Computed values

According to r²SCAN, KGaSe2 (I-42d) has a hole mass (harmonic mean over directions) of 0.617 m_e.

According to GGA-PBEsol, K$_2$TeCl$_4$ (I4/mmm) has a hole mass (harmonic mean over directions) of 2.653 m_e, a shear modulus (Hill average) of 6.42 GPa, a Young's modulus (Hill average) of 16.35 GPa, an elastic constant C11 of 29.03 GPa and an elastic constant C12 of 6.92 GPa.

According to DFT-LDA, Pb4SSeTe2 (Pm, No. 6) has a hole mass (harmonic mean over directions) of 0.106 m_e.

At the r²SCAN level, SrMgZn2H4F4 (Cmmm) shows a hole mass (harmonic mean over directions) of 1.683 m_e and a highest zone-centre vibration of the computed cell of 1812 cm⁻¹.

According to r2SCAN+rVV10+SOC, Na$_2$SrPbBr$_6$ (R3) has a hole mass (harmonic mean over directions) of 2.013 m_e.

According to DFT-LDA, Al$_2$GeSe (I-42d) has a hole mass (harmonic mean over directions) of 0.517 m_e, a shear modulus (Hill average) of 34.17 GPa, a Young's modulus (Hill average) of 86.81 GPa, an elastic constant C11 of 91.81 GPa and an elastic constant C12 of 50.01 GPa.

According to r²SCAN, Mg2Si2PSbAs2 (C2) has a hole mass (harmonic mean over directions) of 0.273 m_e, a highest zone-centre vibration of the computed cell of 449.6 cm⁻¹ and an energy of mixing from Mg2Si2PAs3 and Mg2Si2PSb3 in the C2 structure of 9.173 meV/atom.

At the r²SCAN level, Ag$_2$Cu$_2$TiS$_4$ (I-42m) shows a hole mass (harmonic mean over directions) of 1.122 m_e.

At the DFT-LDA level, Si$_3$GeCl$_8$ (Pm) shows a hole mass (harmonic mean over directions) of 0.628 m_e, a highest zone-centre vibration of the computed cell of 612.3 cm⁻¹ and an energy of mixing from SiCl2 and GeCl2 in the Pnma structure of 1.287 meV/atom.

According to GGA-PBEsol, K$_2$Li$_4$BiAs (Pmm2) has a hole mass (harmonic mean over directions) of 0.202 m_e, a shear modulus (Hill average) of 11.51 GPa, a Young's modulus (Hill average) of 28.54 GPa, a highest zone-centre vibration of the computed cell of 422.4 cm⁻¹, an energy of mixing from KLi2Bi and KLi2As in the Pmmn structure of 11.19 meV/atom and a Poisson's ratio (Hill average) of 0.239.

At the DFT-LDA level, Li$_2$TiTeO$_6$ (Fm-3m) (remark: doubtful) shows a hole mass (harmonic mean over directions) of 1.362 m_e.

At the BLYP level, Li$_2$AgSO$_4$F (P-42m) shows a hole mass (harmonic mean over directions) of 1.450 m_e and a highest zone-centre vibration of the computed cell of 965.1 cm⁻¹.

At the SCAN level, Pb$_4$SSe$_3$ (R3m) shows a hole mass (harmonic mean over directions) of 0.584 m_e.

At the HISS level, Mg$_2$Cd$_2$Zn$_2$Se$_3$S$_3$ (P1) shows a hole mass (harmonic mean over directions) of 0.440 m_e and an energy of mixing from MgCdZnSe3 and MgCdZnS3 in the Cm structure of 2.029 meV/atom.

According to r2SCAN+rVV10, CsKPb$_2$O$_3$ (C2) has a hole mass (harmonic mean over directions) of 0.361 m_e and an energy of mixing from K2Pb2O3 and Cs2Pb2O3 in the I213 structure of 19.20 meV/atom.

According to DFT-LDA, MnScAlS$_2$Se$_2$ (P1) (remark: doubtful) has a hole mass (harmonic mean over directions) of 2.013 m_e.

At the r²SCAN level, KScTe2 (P63/mmc) shows a hole mass (harmonic mean over directions) of 0.352 m_e.

According to GGA-PBEsol, CsLiTe (Pnma) (remark: doubtful) has a hole mass (harmonic mean over directions) of 0.769 m_e.

At the AM05 level, Cd$_4$SnTe$_5$ (R3m) (remark: doubtful) shows a hole mass (harmonic mean over directions) of 0.746 m_e.

According to r²SCAN, NaRhS2 (P-3m1) has a hole mass (harmonic mean over directions) of 1.351 m_e.

At the optB88-vdW level, Cs$_4$AgAuPAs (Cm) shows a hole mass (harmonic mean over directions) of 0.957 m_e.

At the r²SCAN level, Zn$_5$S$_4$Te (I-4) shows a hole mass (harmonic mean over directions) of 0.382 m_e.

At the GGA-PBEsol level, Cd$_2$Zn$_4$SeS$_5$ (P1) shows a hole mass (harmonic mean over directions) of 0.333 m_e, a shear modulus (Hill average) of 26.80 GPa, a Young's modulus (Hill average) of 71.29 GPa, a highest zone-centre vibration of the computed cell of 323.6 cm⁻¹, an energy of mixing from CdZn2Se3 and CdZn2S3 in the Cc structure of 3.491 meV/atom and a Poisson's ratio (Hill average) of 0.330.

At the MVS level, LaAlPAs (Cm) shows a hole mass (harmonic mean over directions) of 0.676 m_e.

At the SCAN level, CsLaTe$_2$ (R3m) shows a hole mass (harmonic mean over directions) of 0.635 m_e.

According to GGA-PBEsol, Fr$_2$Rb$_2$CuAg$_3$Te$_4$ (Cm) has a hole mass (harmonic mean over directions) of 0.110 m_e, a shear modulus (Hill average) of 15.72 GPa, a Young's modulus (Hill average) of 39.77 GPa, a highest zone-centre vibration of the computed cell of 167.6 cm⁻¹, an energy of mixing from FrRbAg2Te2 and FrRbCu2Te2 in the P-3m1 structure of 9.093 meV/atom and a Poisson's ratio (Hill average) of 0.265.

At the r²SCAN level, CdZnAl3InO8 (Cm) (remark: doubtful) shows a hole mass (harmonic mean over directions) of 1.568 m_e.

According to vdW-DF3-opt1, Sc$_2$PbHfO$_6$ (R3) has a hole mass (harmonic mean over directions) of 8.154 m_e, a shear modulus (Hill average) of 63.47 GPa, a Young's modulus (Hill average) of 167.2 GPa, an elastic constant C11 of 273.0 GPa and an elastic constant C12 of 139.8 GPa.

According to WC, ZnBi2F8 (C2/m) (remark: doubtful) has a hole mass (harmonic mean over directions) of 1.706 m_e.

According to r²SCAN, AgZn$_3$InSe$_5$ (P1) has a hole mass (harmonic mean over directions) of 0.321 m_e, a shear modulus (Hill average) of 21.94 GPa, a Young's modulus (Hill average) of 58.52 GPa, a Poisson's ratio (Hill average) of 0.334 and a longitudinal speed of sound in a polycrystal of 4.011 km/s.

According to r²SCAN, Cs2RbK3TeS2Se3 (P1, #1) has a hole mass (harmonic mean over directions) of 2.874 m_e, a highest zone-centre vibration of the computed cell of 366.3 cm⁻¹ and an energy of mixing from Rb3K3TeS2Se3 and Cs3K3TeS2Se3 in the R3 structure of 1.852 meV/atom.

According to mBJ, LiSrBi (P6$_3$/mmc) has a hole mass (harmonic mean over directions) of 0.182 m_e and a median energy of the optical transitions of 3.161 eV.